Computed values

a (100)-oriented ferroelectric orthorhombic ZrO2 surface (t_film = 10.5 Å) was studied in r²SCAN+rVV10 (remark: doubtful: the cells may differ in a second way, such as a distortion that only some of them made, so their differences needn't come from the stated change), where its surface energy σ equals 1.70 J/m². Measurements on ZrO2 (amorphous) find a mean surface energy of 0.7 J/m² (surface enthalpy, derived from experimental data).
Within GGA-PBEsol, ordered Hf0.5Zr0.5O2 (Pc, monoclinic) is found to have an atomic volume of 11.1 A^3/atom.
Within GGA-PBEsol, a neutral P vacancy defect in LuNiP (F-43m, cubic) (simulation box of 24 atoms) is found to have an average outward displacement of the defect's nearest neighbors of 0.127 Å and a maximum displacement of a host atom from its unrelaxed position of 0.127 Å.
Within GGA-PBE, a (010)-oriented Ti3CoPd2Ge3 surface (Amm2, orthorhombic) (t_film = 11.5 Å) is found to have a surface energy σ of 1.88 J/m².